Relaxed structures from a DFT study of a neutral Ca atom on Ga's site in H-covered GaN(000-1)

They can include metastable forms and reference structures, such as a clean host or a free molecule. Learned potentials proposed many of the starting structures, and made any amorphous part.

A slab (CaGa59H27N63, net moment 1 μB), relaxed in r2SCAN+rVV10 with the first 45 atoms held:
150
Lattice="11.0051 0 0 -5.5026 9.5307 0 0 0 27.5" pbc="T T F"
H 3.243 0.852 6
H 8.646 2.382 6
H -0.883 3.12 6
H -2.26 4.028 6
H 3.143 5.559 6
H 4.619 6.297 6
H 3.243 7.205 6
H -2.359 8.736 6
H -0.883 9.474 6
N 3.668 0 6.337
N -1.834 3.177 6.337
N 3.668 6.354 6.337
H 9.171 0 6.707
H 0.917 1.588 6.707
H 6.42 1.588 6.707
H 3.668 3.177 6.707
H 0.917 4.765 6.707
H 6.42 4.765 6.707
H -1.834 6.354 6.707
H -4.585 7.942 6.707
H 0.917 7.942 6.707
Ga 3.668 0 8.277
Ga 9.171 0 8.277
Ga 0.917 1.588 8.277
Ga 6.42 1.588 8.277
Ga -1.834 3.177 8.277
Ga 3.668 3.177 8.277
Ga 0.917 4.765 8.277
Ga 6.42 4.765 8.277
Ga -1.834 6.354 8.277
Ga 3.668 6.354 8.277
Ga -4.585 7.942 8.277
Ga 0.917 7.942 8.277
N 1.834 0 8.915
N 7.337 0 8.915
N -0.917 1.588 8.915
N 4.586 1.588 8.915
N 1.834 3.177 8.915
N 7.337 3.177 8.915
N -0.917 4.765 8.915
N 4.585 4.765 8.915
N -3.668 6.354 8.915
N 1.834 6.354 8.915
N -0.917 7.942 8.915
N 4.585 7.942 8.915
Ga -3.669 6.353 10.85
Ga 1.836 0.002 10.863
Ga 7.337 0.001 10.85
Ga -0.917 1.591 10.864
Ga 4.584 1.587 10.862
Ga 1.833 3.176 10.852
Ga 7.341 3.177 10.862
Ga -0.917 4.761 10.862
Ga 4.583 4.768 10.862
Ga 1.836 6.353 10.862
Ga -0.918 7.945 10.862
Ga 4.584 7.941 10.861
N 3.668 0.001 11.508
N 9.172 0.001 11.505
N 0.917 1.588 11.511
N 6.418 1.59 11.505
N -1.834 3.177 11.514
N 3.668 3.177 11.505
N 0.917 4.766 11.508
N 6.419 4.764 11.504
N -1.832 6.352 11.501
N 3.668 6.355 11.51
N -4.586 7.944 11.502
N 0.917 7.941 11.504
Ga 3.664 0.002 13.448
Ga 9.173 0.007 13.447
Ga 6.419 1.592 13.446
Ga 3.661 3.178 13.447
Ga 6.42 4.761 13.445
Ga -1.831 6.348 13.44
Ga -4.585 7.947 13.443
Ga 0.921 7.94 13.445
Ga 0.916 1.59 13.46
Ga -1.832 3.173 13.458
Ga 0.92 4.762 13.453
Ga 3.666 6.356 13.452
N 7.337 0.002 14.088
N 4.582 1.591 14.096
N 10.086 1.587 14.108
N 1.836 3.178 14.106
N 7.337 3.176 14.099
N -0.916 4.764 14.103
N 4.584 4.765 14.09
N -3.666 6.355 14.081
N 1.834 6.353 14.099
N -0.919 7.94 14.082
N 4.586 7.947 14.096
N -3.666 9.526 14.098
Ga 1.818 0.028 16.047
Ga 7.327 0.008 16.026
Ga 4.587 1.596 16.034
Ga 7.343 3.173 16.045
Ga -0.904 4.744 16.047
Ga 4.584 4.777 16.027
Ga 1.834 6.347 16.045
Ga 7.336 6.35 16.011
Ga -0.913 7.941 16.012
Ga 4.579 7.945 16.034
Ga -0.883 1.595 16.064
Ga 1.812 3.15 16.063
N 9.163 0.004 16.701
N 0.923 1.579 16.721
N 6.411 1.585 16.686
N -1.83 3.172 16.709
N 3.669 3.186 16.701
N 0.92 4.759 16.71
N 6.418 4.777 16.663
N -1.833 6.351 16.679
N 3.676 6.361 16.686
N 0.909 7.95 16.663
N 6.42 7.935 16.679
N -1.828 9.527 16.679
Ga 9.106 0.024 18.621
Ga 6.435 1.67 18.64
Ga 3.68 3.245 18.621
Ga 6.448 4.703 18.606
Ga -1.816 6.322 18.59
Ga 3.59 6.382 18.64
Ga 0.957 7.887 18.606
Ga 6.44 7.897 18.597
Ga -1.805 9.49 18.597
Ga 9.045 3.17 18.668
Ga 0.986 4.871 18.668
Ca 0.937 1.555 19.088
N 7.257 0 19.217
N 4.551 1.594 19.213
N -0.904 4.743 19.224
N 4.625 4.834 19.216
N -3.645 6.314 19.22
N -0.894 7.902 19.22
N 4.598 7.975 19.213
N 7.277 3.201 19.291
N 1.844 6.418 19.291
N 9.759 1.583 19.492
N 2.003 3.459 19.492
N -3.476 9.198 19.463
H 4.54 1.595 20.233
H -0.912 4.756 20.245
H 4.633 4.806 20.235
H 7.36 6.304 20.239
H -0.885 7.897 20.238
H 4.603 7.985 20.233
H 1.775 9.51 20.235
H 9.281 1.6 20.391
H 2.228 3.882 20.391

A slab (CaGa59H27N63, net moment 1 μB), relaxed in r2SCAN+rVV10 with the first 45 atoms held:
150
Lattice="11.0051 0 0 -5.5026 9.5307 0 0 0 27.5" pbc="T T F"
H 3.243 0.852 6
H 8.646 2.382 6
H -0.883 3.12 6
H -2.26 4.028 6
H 3.143 5.559 6
H 4.619 6.297 6
H 3.243 7.205 6
H -2.359 8.736 6
H -0.883 9.474 6
N 3.668 0 6.337
N -1.834 3.177 6.337
N 3.668 6.354 6.337
H 9.171 0 6.707
H 0.917 1.588 6.707
H 6.42 1.588 6.707
H 3.668 3.177 6.707
H 0.917 4.765 6.707
H 6.42 4.765 6.707
H -1.834 6.354 6.707
H -4.585 7.942 6.707
H 0.917 7.942 6.707
Ga 3.668 0 8.277
Ga 9.171 0 8.277
Ga 0.917 1.588 8.277
Ga 6.42 1.588 8.277
Ga -1.834 3.177 8.277
Ga 3.668 3.177 8.277
Ga 0.917 4.765 8.277
Ga 6.42 4.765 8.277
Ga -1.834 6.354 8.277
Ga 3.668 6.354 8.277
Ga -4.585 7.942 8.277
Ga 0.917 7.942 8.277
N 1.834 0 8.915
N 7.337 0 8.915
N -0.917 1.588 8.915
N 4.586 1.588 8.915
N 1.834 3.177 8.915
N 7.337 3.177 8.915
N -0.917 4.765 8.915
N 4.585 4.765 8.915
N -3.668 6.354 8.915
N 1.834 6.354 8.915
N -0.917 7.942 8.915
N 4.585 7.942 8.915
Ga 1.837 0.001 10.862
Ga 7.336 0.001 10.85
Ga -0.917 1.592 10.863
Ga 4.583 1.588 10.865
Ga 1.837 3.176 10.852
Ga 7.338 3.177 10.862
Ga -0.919 4.762 10.862
Ga 4.584 4.765 10.864
Ga 1.837 6.353 10.86
Ga 7.335 6.353 10.851
Ga -0.919 7.946 10.862
Ga 4.585 7.94 10.862
N 3.668 0 11.511
N 9.172 0 11.502
N 0.917 1.587 11.505
N 6.42 1.59 11.506
N 3.669 3.177 11.512
N 9.169 3.177 11.512
N 0.917 4.767 11.503
N 6.419 4.764 11.506
N -1.833 6.354 11.502
N 3.668 6.354 11.508
N -4.585 7.945 11.506
N 0.917 7.94 11.503
Ga 9.172 0.001 13.442
Ga 0.92 1.588 13.449
Ga 0.92 4.761 13.443
Ga 6.418 4.762 13.45
Ga 3.671 6.349 13.449
Ga -1.836 6.354 13.442
Ga -4.579 7.948 13.449
Ga 0.919 7.939 13.442
Ga 3.667 0.007 13.455
Ga 6.414 1.594 13.45
Ga 3.669 3.175 13.464
Ga 9.163 3.174 13.454
N 1.835 0.003 14.112
N -0.917 1.588 14.089
N 4.588 1.584 14.102
N 1.828 3.178 14.096
N 7.332 3.177 14.112
N -0.916 4.766 14.086
N 4.588 4.771 14.098
N -3.668 6.353 14.088
N 1.835 6.351 14.102
N -0.916 7.941 14.086
N 4.585 7.942 14.086
N 1.834 9.53 14.084
Ga 7.328 0.016 16.016
Ga -0.902 1.605 16.027
Ga -0.923 4.753 16.017
Ga 1.84 6.344 16.041
Ga 7.315 6.349 16.026
Ga 4.599 7.941 16.017
Ga -0.927 7.957 16.017
Ga 1.841 0.012 16.069
Ga 4.577 1.604 16.062
Ga 1.866 3.163 16.05
Ga 7.323 3.177 16.07
Ga 4.582 4.731 16.051
N 9.172 0.001 16.655
N 0.91 1.601 16.712
N 6.418 1.573 16.71
N -1.829 3.178 16.681
N 3.668 3.176 16.683
N 0.909 4.758 16.695
N 6.413 4.778 16.712
N -1.835 6.353 16.655
N 3.678 6.357 16.694
N 0.916 7.945 16.668
N 6.416 7.938 16.681
N -1.82 9.525 16.709
Ga 9.181 0.009 18.559
Ga 9.063 3.165 18.631
Ga 0.85 4.721 18.627
Ga -1.847 6.349 18.559
Ga 3.74 6.39 18.626
Ga 0.913 7.949 18.589
Ga -4.521 8.029 18.631
Ga 0.913 1.528 18.681
Ga 6.469 1.613 18.679
Ga 6.474 4.738 18.682
Ga -1.879 9.5 18.678
Ca 3.681 3.155 19.023
N 1.85 6.327 19.027
N 10.032 1.58 19.218
N -0.989 4.773 19.219
N -3.633 6.399 19.219
N -0.897 7.869 19.224
N 4.615 8.009 19.219
N 1.887 9.477 19.224
N 1.848 0.015 19.281
N 7.316 3.173 19.284
N 4.771 1.266 19.461
N 1.496 3.175 19.483
N 4.756 5.057 19.483
H 10.005 1.557 20.237
H -1.015 4.78 20.237
H -3.6 6.409 20.237
H -0.917 7.865 20.242
H 4.621 8.034 20.237
H 1.901 9.493 20.242
H 4.927 0.997 20.43
H 1.122 3.164 20.429
H 4.953 5.374 20.429

A slab (CaGa59H27N63, net moment 1 μB), relaxed in r2SCAN+rVV10 with the first 45 atoms held:
150
Lattice="11.0051 0 0 -5.5026 9.5307 0 0 0 27.5" pbc="T T F"
H 3.243 0.852 6
H 8.646 2.382 6
H -0.883 3.12 6
H -2.26 4.028 6
H 3.143 5.559 6
H 4.619 6.297 6
H 3.243 7.205 6
H -2.359 8.736 6
H -0.883 9.474 6
N 3.668 0 6.337
N -1.834 3.177 6.337
N 3.668 6.354 6.337
H 9.171 0 6.707
H 0.917 1.588 6.707
H 6.42 1.588 6.707
H 3.668 3.177 6.707
H 0.917 4.765 6.707
H 6.42 4.765 6.707
H -1.834 6.354 6.707
H -4.585 7.942 6.707
H 0.917 7.942 6.707
Ga 3.668 0 8.277
Ga 9.171 0 8.277
Ga 0.917 1.588 8.277
Ga 6.42 1.588 8.277
Ga -1.834 3.177 8.277
Ga 3.668 3.177 8.277
Ga 0.917 4.765 8.277
Ga 6.42 4.765 8.277
Ga -1.834 6.354 8.277
Ga 3.668 6.354 8.277
Ga -4.585 7.942 8.277
Ga 0.917 7.942 8.277
N 1.834 0 8.915
N 7.337 0 8.915
N -0.917 1.588 8.915
N 4.586 1.588 8.915
N 1.834 3.177 8.915
N 7.337 3.177 8.915
N -0.917 4.765 8.915
N 4.585 4.765 8.915
N -3.668 6.354 8.915
N 1.834 6.354 8.915
N -0.917 7.942 8.915
N 4.585 7.942 8.915
Ga 7.336 0.001 10.853
Ga 4.589 1.583 10.858
Ga 10.082 1.589 10.859
Ga 1.834 3.176 10.865
Ga 7.342 3.177 10.866
Ga -0.924 4.766 10.857
Ga 4.589 4.77 10.858
Ga -3.669 6.353 10.854
Ga 1.837 6.36 10.857
Ga -0.921 7.947 10.866
Ga 4.583 7.938 10.865
Ga -3.666 9.525 10.858
N 3.667 0.002 11.522
N 0.905 1.568 11.477
N 6.423 1.59 11.512
N -1.832 3.179 11.525
N 3.691 3.177 11.475
N 0.905 4.786 11.475
N 6.423 4.765 11.513
N -1.835 6.356 11.514
N 3.666 6.352 11.522
N 0.915 7.944 11.511
N 6.418 7.94 11.512
N 3.668 9.528 11.508
Ga 9.172 -0.001 13.449
Ga 0.916 1.585 13.421
Ga 3.669 3.175 13.418
Ga 0.917 4.765 13.414
Ga 3.661 0.01 13.469
Ga 6.419 1.595 13.454
Ga -1.829 3.176 13.473
Ga 6.422 4.762 13.456
Ga 3.666 6.346 13.467
Ga -1.834 6.356 13.455
Ga -4.585 7.944 13.454
Ga 0.913 7.942 13.452
N 1.833 3.177 13.888
N 7.337 0 14.092
N 4.589 1.592 14.119
N 10.086 1.582 14.114
N 7.34 3.177 14.122
N -0.912 4.773 14.128
N 4.589 4.76 14.115
N -3.667 6.354 14.101
N 1.828 6.354 14.122
N -0.921 7.945 14.112
N 4.583 7.94 14.11
N -3.675 9.528 14.122
Ga 7.329 0.011 16.023
Ga 7.319 6.357 16.039
Ga 4.591 7.936 16.047
Ga -0.937 7.969 16.049
Ga 4.631 1.582 16.07
Ga 10.072 1.557 16.062
Ca 1.825 3.191 16.105
Ga 7.346 3.177 16.071
Ga -0.959 4.81 16.073
Ga 4.643 4.755 16.06
Ga 1.816 6.406 16.063
Ga -3.699 9.499 16.078
N 3.661 0.014 16.725
N 6.461 1.569 16.716
N -1.811 3.181 16.722
N 6.463 4.783 16.719
N 3.669 6.34 16.701
N -1.875 6.395 16.718
N 6.401 7.894 16.722
N 0.896 7.996 16.696
N 3.628 9.495 16.707
N 0.78 1.377 16.827
N 3.927 3.176 16.832
N 0.778 5.016 16.87
Ga 3.663 6.344 18.626
Ga -1.854 6.351 18.625
Ga 0.908 7.943 18.615
Ga 3.661 9.529 18.612
Ga 3.574 0.002 18.679
Ga 0.919 1.446 18.715
Ga 6.45 1.651 18.662
Ga 3.729 3.162 18.687
Ga 9.079 3.156 18.672
Ga 6.464 4.693 18.665
Ga 0.877 4.775 18.746
Ga -4.539 7.997 18.666
N 1.834 3.151 19.247
N 1.83 6.364 19.177
N 4.6 1.549 19.315
N 10.055 1.577 19.307
N 7.324 3.167 19.324
N -0.966 4.755 19.324
N 4.597 4.787 19.313
N 7.327 6.343 19.27
N -0.92 7.932 19.256
N 4.58 7.937 19.253
N 1.828 9.521 19.263
N -3.66 9.488 19.392
H 4.62 1.518 20.333
H 9.983 1.56 20.324
H 1.851 3.111 20.268
H -1.064 4.751 20.338
H 4.628 4.828 20.33
H -3.659 6.35 20.289
H -0.928 7.93 20.275
H 4.584 7.957 20.272
H 1.839 9.529 20.282

A slab (CaGa59H27N63, net moment 1 μB), relaxed in r2SCAN+rVV10 with the first 45 atoms held:
150
Lattice="11.0051 0 0 -5.5026 9.5307 0 0 0 27.5" pbc="T T F"
H 3.243 0.852 6
H 8.646 2.382 6
H -0.883 3.12 6
H -2.26 4.028 6
H 3.143 5.559 6
H 4.619 6.297 6
H 3.243 7.205 6
H -2.359 8.736 6
H -0.883 9.474 6
N 3.668 0 6.337
N -1.834 3.177 6.337
N 3.668 6.354 6.337
H 9.171 0 6.707
H 0.917 1.588 6.707
H 6.42 1.588 6.707
H 3.668 3.177 6.707
H 0.917 4.765 6.707
H 6.42 4.765 6.707
H -1.834 6.354 6.707
H -4.585 7.942 6.707
H 0.917 7.942 6.707
Ga 3.668 0 8.277
Ga 9.171 0 8.277
Ga 0.917 1.588 8.277
Ga 6.42 1.588 8.277
Ga -1.834 3.177 8.277
Ga 3.668 3.177 8.277
Ga 0.917 4.765 8.277
Ga 6.42 4.765 8.277
Ga -1.834 6.354 8.277
Ga 3.668 6.354 8.277
Ga -4.585 7.942 8.277
Ga 0.917 7.942 8.277
N 1.834 0 8.915
N 7.337 0 8.915
N -0.917 1.588 8.915
N 4.586 1.588 8.915
N 1.834 3.177 8.915
N 7.337 3.177 8.915
N -0.917 4.765 8.915
N 4.585 4.765 8.915
N -3.668 6.354 8.915
N 1.834 6.354 8.915
N -0.917 7.942 8.915
N 4.585 7.942 8.915
Ga 1.834 3.183 10.846
Ga 7.337 6.348 10.846
Ga 1.837 0 10.877
Ga 7.338 0 10.853
Ga 4.59 1.59 10.858
Ga 10.081 1.594 10.858
Ga 7.339 3.177 10.865
Ga -0.92 4.765 10.866
Ga 4.583 4.766 10.866
Ga 1.837 6.354 10.865
Ga -0.913 7.941 10.858
Ga 4.579 7.937 10.858
N 3.69 0 11.483
N 9.174 0 11.515
N 0.906 1.606 11.478
N 6.422 1.589 11.512
N -1.836 3.18 11.518
N 3.668 3.175 11.515
N 0.915 4.769 11.512
N 6.417 4.762 11.512
N -1.834 6.356 11.515
N 3.667 6.351 11.517
N 0.92 7.941 11.512
N 6.408 7.925 11.478
Ga 3.672 0 13.425
Ga 0.915 1.592 13.42
Ga 6.418 7.939 13.42
Ga 9.177 0 13.462
Ga 6.423 1.588 13.454
Ga -1.835 3.18 13.459
Ga 3.665 3.172 13.462
Ga 0.915 4.768 13.454
Ga 6.417 4.763 13.454
Ga -1.837 6.359 13.462
Ga 3.667 6.351 13.459
Ga 0.92 7.943 13.454
N 1.834 0 13.893
N 7.341 0 14.113
N -0.917 1.593 14.116
N 4.59 1.587 14.116
N 1.83 3.18 14.115
N 7.336 3.177 14.105
N -0.919 4.77 14.115
N 4.583 4.761 14.114
N 1.834 6.354 14.105
N 7.333 6.351 14.114
N -0.913 7.944 14.116
N 4.585 7.938 14.116
Ga 7.336 3.177 16.047
Ga 1.834 6.354 16.047
Ca 1.834 0.001 16.116
Ga 7.337 0 16.055
Ga 4.643 1.592 16.061
Ga 10.057 1.637 16.061
Ga 1.808 3.228 16.06
Ga -0.917 4.766 16.056
Ga 4.586 4.765 16.056
Ga 7.31 6.303 16.059
Ga -0.86 7.939 16.06
Ga 4.555 7.894 16.06
N 9.184 0 16.717
N 6.465 1.597 16.718
N 3.661 3.165 16.718
N 9.141 3.212 16.718
N 6.404 4.722 16.718
N 0.902 4.809 16.718
N 3.638 6.319 16.717
N -1.841 6.366 16.717
N 0.963 7.934 16.718
N 3.951 0 16.826
N 0.776 1.834 16.826
N 6.279 7.699 16.824
Ga 9.166 0 18.629
Ga 3.671 3.182 18.629
Ga -1.832 6.35 18.629
Ga 3.739 0.001 18.688
Ga 0.882 1.65 18.688
Ga 6.473 1.663 18.664
Ga 9.08 3.187 18.664
Ga 6.457 4.683 18.664
Ga 0.954 4.849 18.664
Ga 3.577 6.345 18.664
Ga 0.971 7.869 18.664
Ga 6.385 7.882 18.686
N 1.834 0.001 19.041
N 7.328 0 19.255
N 4.605 1.617 19.316
N 10.055 1.592 19.316
N 1.849 3.208 19.317
N 7.337 3.178 19.347
N -0.913 4.759 19.255
N 4.59 4.774 19.255
N 7.351 6.325 19.316
N 1.834 6.354 19.347
N -0.898 7.915 19.316
N 4.553 7.94 19.315
H 7.345 0 20.274
H 9.974 1.59 20.332
H 4.644 1.686 20.332
H 1.89 3.277 20.332
H -0.922 4.773 20.274
H 4.581 4.759 20.274
H 7.391 6.257 20.331
H -0.859 7.845 20.331
H 4.474 7.941 20.331

A slab (CaGa59H27N63, net moment 1 μB), relaxed in r2SCAN+rVV10 with the first 45 atoms held:
150
Lattice="11.0051 0 0 -5.5026 9.5307 0 0 0 27.5" pbc="T T F"
H 3.243 0.852 6
H 8.646 2.382 6
H -0.883 3.12 6
H -2.26 4.028 6
H 3.143 5.559 6
H 4.619 6.297 6
H 3.243 7.205 6
H -2.359 8.736 6
H -0.883 9.474 6
N 3.668 0 6.337
N -1.834 3.177 6.337
N 3.668 6.354 6.337
H 9.171 0 6.707
H 0.917 1.588 6.707
H 6.42 1.588 6.707
H 3.668 3.177 6.707
H 0.917 4.765 6.707
H 6.42 4.765 6.707
H -1.834 6.354 6.707
H -4.585 7.942 6.707
H 0.917 7.942 6.707
Ga 3.668 0 8.277
Ga 9.171 0 8.277
Ga 0.917 1.588 8.277
Ga 6.42 1.588 8.277
Ga -1.834 3.177 8.277
Ga 3.668 3.177 8.277
Ga 0.917 4.765 8.277
Ga 6.42 4.765 8.277
Ga -1.834 6.354 8.277
Ga 3.668 6.354 8.277
Ga -4.585 7.942 8.277
Ga 0.917 7.942 8.277
N 1.834 0 8.915
N 7.337 0 8.915
N -0.917 1.588 8.915
N 4.586 1.588 8.915
N 1.834 3.177 8.915
N 7.337 3.177 8.915
N -0.917 4.765 8.915
N 4.585 4.765 8.915
N -3.668 6.354 8.915
N 1.834 6.354 8.915
N -0.917 7.942 8.915
N 4.585 7.942 8.915
Ga 1.825 3.177 10.848
Ga 1.838 0.003 10.871
Ga -0.921 1.593 10.866
Ga 4.589 1.579 10.857
Ga 7.337 3.177 10.872
Ga -0.921 4.762 10.866
Ga 4.589 4.776 10.856
Ga -3.668 6.358 10.853
Ga 1.838 6.351 10.872
Ga -0.916 7.944 10.866
Ga 4.587 7.942 10.866
Ga 1.834 9.528 10.854
N 3.67 3.178 11.317
N 9.172 0 11.507
N 0.91 1.584 11.521
N 6.425 1.585 11.523
N 9.169 3.177 11.527
N 0.909 4.769 11.523
N 6.426 4.769 11.522
N -1.833 6.354 11.507
N 3.669 6.362 11.527
N -4.585 7.945 11.52
N 0.917 7.94 11.521
N -1.834 9.524 11.527
Ga 9.17 0 13.45
Ga -1.834 6.353 13.45
Ga 6.456 1.547 13.475
Ga 0.868 1.576 13.474
Ga 9.158 3.175 13.477
Ga 0.864 4.774 13.476
Ga 6.46 4.803 13.473
Ga 3.68 6.408 13.478
Ga 0.922 7.93 13.471
Ga -4.58 7.953 13.471
Ga -1.823 9.48 13.478
Ca 3.675 3.182 13.551
N 1.839 0.01 14.129
N 10.042 1.576 14.124
N 7.324 3.176 14.129
N -0.968 4.78 14.124
N 1.838 6.343 14.129
N -3.633 6.391 14.122
N -0.905 7.896 14.124
N 4.599 7.992 14.124
N 1.871 9.493 14.122
N 4.725 1.345 14.214
N 1.559 3.176 14.209
N 4.731 5.017 14.215
Ga 1.835 0.003 16.085
Ga 4.622 1.53 16.093
Ga -0.917 1.595 16.065
Ga 1.764 3.18 16.088
Ga 7.337 3.178 16.087
Ga -0.918 4.763 16.065
Ga 4.623 4.83 16.096
Ga -3.67 6.36 16.065
Ga 1.834 6.355 16.086
Ga -0.912 7.945 16.066
Ga 4.591 7.944 16.066
Ga 1.832 9.528 16.064
N 3.67 3.18 16.649
N 9.172 0.002 16.73
N -1.824 3.179 16.725
N -1.834 6.356 16.73
N 6.416 7.936 16.725
N 0.913 7.953 16.726
N 0.9 1.577 16.753
N 6.443 1.581 16.753
N 0.899 4.782 16.753
N 6.444 4.777 16.753
N 3.665 6.38 16.753
N -1.837 9.51 16.753
Ga 9.172 0.002 18.643
Ga 3.669 3.179 18.579
Ga -1.833 6.356 18.643
Ga 0.95 1.518 18.7
Ga 6.468 1.655 18.701
Ga 9.099 3.179 18.681
Ga 6.468 4.703 18.701
Ga 0.95 4.841 18.7
Ga 3.589 6.365 18.701
Ga 0.954 7.881 18.682
Ga -4.548 8.007 18.681
Ga -1.912 9.524 18.701
N 4.583 1.597 19.247
N 1.842 3.179 19.247
N 4.583 4.762 19.247
N -0.92 1.593 19.277
N 7.345 3.179 19.342
N -0.92 4.765 19.277
N -3.668 6.36 19.278
N 1.831 6.362 19.342
N -0.912 7.943 19.277
N 4.59 7.946 19.277
N -3.671 9.527 19.339
N 1.834 9.528 19.278
H 4.554 1.648 20.265
H 10.062 1.581 20.297
H 1.9 3.18 20.265
H 4.553 4.711 20.265
H -0.943 4.778 20.296
H -3.645 6.375 20.297
H -0.911 7.916 20.297
H 4.592 7.973 20.297
H 1.857 9.514 20.297

A slab (CaGa59H27N63, net moment 1 μB), relaxed in r2SCAN+rVV10 with the first 45 atoms held:
150
Lattice="11.0051 0 0 -5.5026 9.5307 0 0 0 27.5" pbc="T T F"
H 3.243 0.852 6
H 8.646 2.382 6
H -0.883 3.12 6
H -2.26 4.028 6
H 3.143 5.559 6
H 4.619 6.297 6
H 3.243 7.205 6
H -2.359 8.736 6
H -0.883 9.474 6
N 3.668 0 6.337
N -1.834 3.177 6.337
N 3.668 6.354 6.337
H 9.171 0 6.707
H 0.917 1.588 6.707
H 6.42 1.588 6.707
H 3.668 3.177 6.707
H 0.917 4.765 6.707
H 6.42 4.765 6.707
H -1.834 6.354 6.707
H -4.585 7.942 6.707
H 0.917 7.942 6.707
Ga 3.668 0 8.277
Ga 9.171 0 8.277
Ga 0.917 1.588 8.277
Ga 6.42 1.588 8.277
Ga -1.834 3.177 8.277
Ga 3.668 3.177 8.277
Ga 0.917 4.765 8.277
Ga 6.42 4.765 8.277
Ga -1.834 6.354 8.277
Ga 3.668 6.354 8.277
Ga -4.585 7.942 8.277
Ga 0.917 7.942 8.277
N 1.834 0 8.915
N 7.337 0 8.915
N -0.917 1.588 8.915
N 4.586 1.588 8.915
N 1.834 3.177 8.915
N 7.337 3.177 8.915
N -0.917 4.765 8.915
N 4.585 4.765 8.915
N -3.668 6.354 8.915
N 1.834 6.354 8.915
N -0.917 7.942 8.915
N 4.585 7.942 8.915
Ga 1.831 3.172 10.847
Ga 1.833 0.005 10.857
Ga 7.336 0.002 10.852
Ga -0.913 1.591 10.859
Ga 4.582 1.586 10.87
Ga 7.339 3.175 10.863
Ga -0.918 4.76 10.87
Ga 4.583 4.771 10.864
Ga -3.666 6.354 10.852
Ga 1.839 6.354 10.863
Ga -0.919 7.943 10.864
Ga 4.585 7.943 10.87
N 0.916 1.587 11.36
N 6.418 1.589 11.521
N 3.675 3.181 11.52
N 9.164 3.18 11.527
N 0.917 4.774 11.521
N 6.419 4.764 11.508
N -1.833 6.353 11.519
N 3.668 6.355 11.526
N 0.917 7.941 11.507
N 6.419 7.936 11.521
N -1.829 9.527 11.527
N 3.663 9.527 11.519
Ga 6.42 4.761 13.449
Ga 0.919 7.94 13.449
Ga 6.412 1.589 13.469
Ga 3.708 3.217 13.466
Ga 9.117 3.186 13.474
Ga 0.929 4.82 13.467
Ga -1.83 6.343 13.466
Ga 3.67 6.362 13.474
Ga 6.431 7.887 13.467
Ga -1.794 9.489 13.472
Ga 3.618 9.519 13.466
Ca 0.93 1.58 13.59
N 4.573 1.589 14.122
N 7.287 3.19 14.131
N -0.913 4.756 14.123
N 4.62 4.801 14.124
N 7.35 6.306 14.122
N 1.847 6.4 14.132
N -0.88 7.902 14.123
N 4.59 7.953 14.122
N 1.788 9.518 14.122
N 9.804 1.587 14.213
N 1.983 3.435 14.215
N -3.516 9.263 14.231
Ga 4.593 1.581 16.069
Ga 10.029 1.597 16.09
Ga 1.859 3.235 16.095
Ga 7.332 3.182 16.08
Ga -0.912 4.759 16.069
Ga 4.599 4.778 16.066
Ga 7.326 6.347 16.063
Ga 1.834 6.362 16.081
Ga -0.904 7.948 16.064
Ga 4.59 7.934 16.068
Ga -3.635 9.475 16.119
Ga 1.82 9.527 16.063
N 0.915 1.597 16.644
N 6.422 1.584 16.725
N 3.696 3.18 16.75
N 6.418 4.772 16.735
N -1.836 6.359 16.72
N 3.673 6.351 16.725
N 0.915 7.949 16.735
N 3.655 9.51 16.749
N -1.84 3.2 16.754
N 0.902 4.784 16.755
N 6.404 7.911 16.753
N -1.797 9.529 16.752
Ga 0.953 1.529 18.62
Ga -1.835 6.357 18.636
Ga 3.606 0.003 18.7
Ga 6.46 1.655 18.68
Ga 3.681 3.178 18.659
Ga 9.092 3.188 18.701
Ga 6.457 4.703 18.687
Ga 0.949 4.841 18.703
Ga 3.593 6.354 18.681
Ga 0.955 7.88 18.686
Ga -4.555 7.999 18.7
Ga 3.663 9.522 18.658
N -0.908 1.593 19.244
N 1.828 3.172 19.245
N 1.828 0.013 19.286
N 7.329 0.003 19.279
N 4.595 1.588 19.288
N 7.331 3.178 19.334
N -0.92 4.772 19.288
N 4.589 4.775 19.279
N -3.667 6.353 19.279
N 1.838 6.361 19.335
N -0.914 7.941 19.279
N 4.583 7.936 19.288
H 7.336 0.007 20.298
H -0.87 1.574 20.263
H 4.603 1.606 20.307
H 1.826 3.13 20.264
H -0.938 4.802 20.307
H 4.582 4.771 20.298
H -3.637 6.34 20.298
H -0.918 7.909 20.298
H 4.563 7.939 20.307
